DFT results

According to r²SCAN, P2Te2O9 [Cc] has a strongest Raman line of 469 cm-1, a strongest Raman line percent of area of 11, a strongest Raman line efficiency of 90 ×10⁻⁹ per cm per sr, a total Raman efficiency of 830 ×10⁻⁹ per cm per sr and a mean electronic permittivity of 3.65.